Computed values

With r2SCAN, we obtain for YSc2As3 (P-3m1) a formation energy of -1.65 eV per atom. With r2SCAN, we obtain for TmCo3B2 (P6/mmm) a formation energy of -0.46 eV per atom. Calculations on LaNiPdZn (R3m) with r2SCAN yield a formation energy of -0.54 eV per atom. Calculations on MgCrIr4Ga2 (P4/mmm) with r2SCAN yield a formation energy of -0.48 eV per atom. With r2SCAN, we obtain for BaRh2Ge4S6 (Pbca) a formation energy of -0.88 eV per atom. Calculations on CrP2O7 (P21/c) with r2SCAN+U yield a formation energy of -2.29 eV per atom. Calculations on TlCu2ZrCl8 (P-1) with r2SCAN+rVV10 yield a formation energy of -1.41 eV per atom. Calculations on NH4B5O6(OH)4·2H2O (Aea2) with r2SCAN+rVV10 yield a formation energy of -1.64 eV per atom.